DD-PBE0 on HSE06 geometries predicts that Ca on the In site in cubic In2O3 (charge 0, spin 1/2, on the In site with 6 O at a mean 2.18 Å, about C1 symmetry, nucleus: In with 6 O at 2.13 to 2.29 Å, 4.83 Å from the atom with the most spin) (remark: a lower, rearranged state exists; the isotropic part lacks core polarization) has an isotropic ¹¹⁵In hyperfine coupling a of -46.7 MHz and an axial ¹¹⁵In hyperfine coupling b (A∥ = a + 2b) of 1.34 MHz.

PBEsol on HSE06 geometries gives a vacancy of In next to a vacancy of O in InGaZnO4 [P2/m] (Ga and Zn ordered in rows, charge 0, spin 1/2, on the In site with 6 O at a mean 2.19 Å and the O site with 3 In and 1 Zn at a mean 2.12 Å, about Cs symmetry, nucleus: In with 6 O at 2.12 to 2.28 Å, 3.99 Å from the atom with the most spin, mean of 2 alike) (remark: the isotropic part lacks core polarization) an isotropic ¹¹⁵In hyperfine coupling a of -13.1 MHz and an axial ¹¹⁵In hyperfine coupling b (A∥ = a + 2b) of 0.15 MHz.